Simulation summary

Q: What does CCSD(T)//ωB97X-D3(BJ) give for the reaction AsO(OH)(g) + e⁻ → As(OH)⁻(g) + O(g) (remark: not checked against measurements)?
A: The thermochemical threshold energy at 0 K is 4.86 eV.

Task: estimate the r2SCAN meta-GGA result for diffusion of the Ru_i defect along the Σ = 5 (210)[001] symmetric tilt CSL boundary in RuAl of the CsCl structure type (remark: not checked against measurements; the defect's lowest form includes an antisite, and might come apart).
Answer: segregation energy from the same defect in bulk RuAl (negative if bound) -2.63 eV

Task: estimate the r²SCAN with HSE06 band edges result for the point defect Zn(Ca) in calcium fluoride (#225) (Δμ_i = 0 for all elements, relative to the elemental phases) (remark: not checked against measurements).
Answer: formation energy with Fermi level in mid gap 5.66 eV and most stable charge with Fermi level in mid gap 0.00 e

Q: What does scalar-relativistic Hartree-Fock give for a pair of neutral B and Hg atoms in vacuum (lowest potential curve found, separated-atom asymptote set to zero) (remark: not checked against measurements)?
A: The interaction energy (0.5 Å apart) is 657.1 eV, the interaction energy (0.6 Å apart) is 380.1 eV, the interaction energy (0.7 Å apart) is 224.3 eV, the interaction energy (0.8 Å apart) is 134.0 eV, the interaction energy (0.9 Å apart) is 82.21 eV and the interaction energy (1 Å apart) is 51.96 eV.

Task: estimate the RPBE-D3//r²SCAN+rVV10 result for SiH2(NHtBu)2 adsorbed on bare Si(100), with buckled dimers (p(2×2)) (intact molecule, surface coverage 0.42 nm^-2) (remark: the same calculation in r2SCAN+rVV10 missed its lab check; at best metastable, as a reacted form is lower in r2SCAN+rVV10).
Answer: adsorption energy (negative if bound) -1.50 eV

Q: What does HSE06 hybrid DFT give for a Ge vacancy near the SiO2/Si0.75Ge0.25(001) interface (Si0.75Ge0.25 strained to Si) (distance into Si0.75Ge0.25 from interface 1: 2.1 Å, first coordination shell of 1 Ge and 3 Si) (remark: one site in one model; the defect moves or rebonds away from this site; includes a wider rearrangement of the stack; this method missed its lab check; includes rebonding)?
A: The mass-weighted displacement ΔQ between the charge states (0/-2) is 11.8 amu^½ Å.

Task: estimate the r²SCAN-D4/SMD//B3LYP-D4 with no outer waters and a literature proton hydration energy result for [PtCl4(OH)2]2- + Cl- + H+ = [PtCl5(OH)]2- + H2O (aqueous) (remark: not checked against measurements, and ωB97M-V/SMD's mean absolute error on binding constants is 8.1 log units).
Answer: log10 of the equilibrium constant at 25 °C 13.0

Q: What does LAK on r²SCAN geometries give for an O atom (bonded to 2 In, 1 Ga and 1 Zn; to 1 In, 1 Ga and 2 Zn without the defect; 2.81 Å from the defect) at interstitial H (charge -1; as H on metal; nearest metals Zn at 1.6 Å, Zn at 1.7 Å, In at 3.2 Å, In at 3.2 Å and Ga at 3.3 Å) in InGaZnO4 in the amorphous state (remark: such values missed their lab check; a learned potential made the glass; usually not the lowest form at this charge)?
A: The quadrupole coupling C_Q of ¹⁷O is 0.76 MHz.

Task: estimate the r²SCAN-D4//ωB97X-D3(BJ) result for the gas-phase dissociative ionization e⁻ + RuMe(CO) → RuMe⁺ + CO + 2 e⁻ (remark: not checked against measurements; a ground state's spin is unsure).
Answer: thermochemical threshold energy at 0 K 9.91 eV

Task: estimate the DFT (PBEsol) result for RP Sr2TiO4 (pseudomorphic (001) layer, equibiaxial strain +0.5%, crystal symmetry I4/mmm) (remark: not checked against measurements).
Answer: calculated band gap 1.97 eV

Q: What does ωB97X-D3(BJ) give for the transition state for the protolysis reaction Zn(C2H5)2 + CH3CH(CH3)OH → Zn(CH3CH(CH3)O)(C2H5) + C2H6 in the gas phase (singlet pathway)?
A: The Zn-C distance (breaking bond) is 2.20 Å, the Zn-C Mayer bond order (breaking bond) is 0.52, the H-O distance (breaking bond) is 1.22 Å, the H-O Mayer bond order (breaking bond) is 0.41, the Zn-O distance (forming bond) is 2.01 Å and the Zn-O Mayer bond order (forming bond) is 0.41.

Q: What does r²SCAN on r²SCAN+rVV10 geometries give for an N atom (bonded to 2 C and Zr, and to Mo of the surface; one of 3 alike) of intact adsorbed Zr(NMe2)4 on clean (110) surface of molybdenum (adsorbate coverage of 0.89 per nm²)?
A: The Bader charge of N (ground state) is -1.29 e, the Bader charge of N (with the core hole, counting its charge) is -1.23 e, the adsorbate's gain of Bader electrons with the core hole (which overstates the charge transfer) is 0.62 and the range of the initial-state N 1s shifts over the like atoms (highest less lowest) is 0.17 eV.